r2SCAN gives Ga3LuO6 (Pna21, No. 33) a density of 7.03 g/cm³, an energy above competing phases of 71 meV/atom and a cohesive energy of 5.47 eV/atom.
r2SCANh predicts that Ta2HfSrO6 (Pmmm, No. 47) has a calculated band gap of 0.27 eV.
r2SCAN gives Ga7C (C2/m) an energy of formation of 0.04 eV/atom.
r2SCAN+rVV10 gives Cu3In2Sb4 (C2/m) a volume of 22.9 Å³/atom.
r2SCAN gives Mo2YN5 (Pnma, No. 62) a net moment of 0.00 μB/atom.
r2SCAN gives Mo2Ni3N4 (R-3m, No. 166) a largest atomic moment of 1.39 μB, a magnetisation of 0.00 T, a size of the spin polarisation at Fermi level of 0.00 % and a lead of parallel spins over the best other order of -55 meV per magnetic atom.
r2SCAN gives WRu2O6 (P321, No. 150) a density of 8.46 g/cm³, a cohesive energy of 5.77 eV/atom and a states at Fermi level of 0.068 per eV per atom.
r2SCAN predicts that Zn2KPo2 (C2/m, No. 12) has a density of 5.34 g/cm³, an energy above competing phases of 94 meV/atom and a cohesive energy of 2.10 eV/atom.